{"formula": "Ni/Si-terminated NiSi(111) with one Ni atom 0.3 Å below the surface replaced by Ir", "case": "axes b < a < c", "xc": "rev-vdW-DF2", "height h of Ir above the top atoms of the bare surface [Å]": -0.20, "displacement Δr of Ir from its nominal lattice site [Å]": 0.08, "distance from the iridium atom to its nearest silicon neighbor [Å]": 2.31, "distance from the iridium atom to its nearest nickel neighbor [Å]": 2.69, "AIM atomic charge q_Ir [e]": -1.50, "maximum atomic displacement d_max in the host [Å]": 0.14}